Formula & Space group & System & Theory & Remark & Result \\
\hline
CdAlSbS & R3m & - & r²SCAN + spin-orbit coupling & The undoped crystal's own electrons and holes change the coefficient by 10 μV/K or more up to 10¹⁸ per cm³ at 600 K and up to 10¹⁹ at 900 K, and the second set's often at heavier doping and lower temperature too. Those values hang on the gap, and on giving electrons and holes the same relaxation time. r2SCAN usually makes a gap too narrow. HSE06 gives these bands a gap of 0.83 eV & n$_i$ at 300 K 2.6e+14 cm^-3; n$_i$ at 600 K 1e+17 cm^-3; n$_i$ at 900 K 1e+18 cm^-3 \\
CsRbCa$_2$Bi$_2$ intermetallic & P4mm & - & r²SCAN+rVV10 & - & 298 K rms displacement ⟨u_c²⟩^(1/2) of bismuth atoms 0.139 Å; root-mean-square displacement of bismuth perpendicular to the c axis at 298 K 0.127 Å \\
Sr$_2$ZnAs$_2$ (strontium zinc arsenide) & Cmc2$_1$ & p-type transport & r²SCAN + spin-orbit coupling & The undoped crystal's own electrons and holes change the coefficient by 10 μV/K or more up to 10¹⁸ per cm³ at 900 K, and the second set's often at heavier doping and lower temperature too. Those values hang on the gap, and on giving electrons and holes the same relaxation time. r2SCAN usually makes a gap too narrow. HSE06 gives these bands a gap of 1.12 eV & S at carrier concentration 1e+18 cm⁻³ and T = 300 K 401 uV/K; S at carrier concentration 1e+19 cm⁻³ and T = 300 K 215 uV/K; S at carrier concentration 1e+20 cm⁻³ and T = 300 K 85 uV/K; S at carrier concentration 1e+21 cm⁻³ and T = 300 K 34 uV/K \\
Ba$_2$AlGeP & P2$_1$/m & - & r²SCAN+rVV10 & - & rms vibrational amplitude of barium along a single axis at T = 298 K 0.119 Å; rms vibrational amplitude of aluminum along a single axis at T = 298 K 0.112 Å; rms vibrational amplitude of germanium along a single axis at T = 298 K 0.120 Å; rms vibrational amplitude of phosphorus along a single axis at T = 298 K 0.111 Å \\
wurtzite ZnSe & - & - & r2SCAN meta-GGA & - & Fröhlich coupling constant α$_h$ 0.90; electron Fröhlich coupling constant 0.38 \\
Ca$_3$Co(SeO$_3$)$_4$ & I4$_1$/a & - & HSE06 hybrid DFT & - & electronic dielectric constant 2.80; refractive index (RI) 1.67; linear birefringence 0.035; reflectance R (hν < E$_g$) 0.064; α$_e$ 29.1 Å³ per formula unit \\
LaPtCrO$_6$ (lanthanum platinum chromium oxide) & P$\bar{3}$1c & - & HSE06 hybrid DFT & - & electronic dielectric constant 8.87; refractive index (RI) 2.98; linear birefringence 1.099; reflectance R (hν < E$_g$) 0.247; α$_e$ 20.2 Å³ per formula unit \\
CaB$_3$O$_5$(OH) & Pna2$_1$ & - & r2SCAN meta-GGA & - & C11 197 GPa; C12 80.4 GPa; C13 61.8 GPa; C22 155 GPa; C23 62.8 GPa; C33 192 GPa \\